DFT results

When tetragonal Ca2AgAu2 (P4/mbm, no. 127) is calculated with r²SCAN, the plasma frequency is 4.39 eV, the rms Fermi velocity is 7.34 ×10⁵ m/s, the resistivity times mean free path is 20.1 ×10⁻¹⁶ Ω m², the lowest plasma frequency is 4.21 eV, the highest plasma frequency is 4.73 eV and the resistivity times mean free path along best axis is 17.8 ×10⁻¹⁶ Ω m².